Calculated properties

DFT (PBEsol) gives 4H-zinc sulfide (under +6.75% shear between [1$\bar{1}$00] and [11$\bar{2}$0]) a lowest optical phonon frequency at Γ (imaginary shown as negative) of 53.28 cm^-1, a direction-averaged optical dielectric constant of 6.099 and a zero-frequency electronic refractive index (directional average) of 2.470. When unstrained ZnS (zincblende, F-43m) is measured, the electronic permittivity is 5.14 and the refractive index is 2.36 (single crystal, n0).
DFT (PBEsol) predicts that the nickel tantalum oxide NiTaO$_4$ (F222) (using the FeTaO$_4$ cell parameters) has a near-Fermi-level density of states (DOS, window half-width ≈ 0.4 eV) of 0.420 states/eV per atom, a highest Γ-point phonon frequency of the simulation cell of 872.9 cm^-1 and a largest on-site spin moment of 0.787 Bohr magnetons.
PBEsol+DMFT gives the tantalum chromium carbide TaCrC (P3m1) a long-time d-shell moment in the paramagnet (maximum over sites) of 0.223 Bohr magnetons, a highest instantaneous on-site magnetic moment of the d electrons of 1.940 Bohr magnetons and an effective mass enhancement of 1.229.
HSE06 hybrid DFT predicts that intermetallic LuAu$_4$In (Cmmm) has a volume per atom of 19.3 Å³ per atom.